DFT results

We ran r2SCAN on NiCu$_{4}$Au$_{3}$ (I4/mmm) and found that its unscreened Drude plasma energy is 6.47 eV, its minimum Drude plasma frequency over polarization directions is 6.30 eV, its plasmonic figure of merit −ε′/ε″ at 633 nm is 0.88, its solar absorptance at zero transmittance is 29 %, its luminous transmittance T$_{lum}$ for a 10 nm thin film is 30 % and its width of the hyperbolic region is 0.00 eV. We ran r2SCAN on Y$_{5}$In$_{2}$Ga$_{2}$ (Cmce) and found that its formation energy from the elements is -0.6 eV per atom. We ran r²SCAN+rVV10 on Mg$_{4}$MnTe$_{4}$S (I-4) and found that its effective mass of electrons in the (001) plane is 1.3 m_e and its m$_{e}$* along c is 1.5 m_e. We ran r2SCAN on Ba$_{2}$CaPd$_{4}$Ge$_{3}$ (P-4m2) and found that its intraband plasma frequency is 3.21 eV, its √⟨v_F²⟩ is 4.09 ×10⁵ m/s, its ρ$_{0}$ × λ is 21.4 ×10⁻¹⁶ Ω m², its smallest principal plasma frequency is 2.16 eV, its maximum plasma energy ħω_p is 3.63 eV and its resistivity × MFP along the best axis is 17.5 ×10⁻¹⁶ Ω m².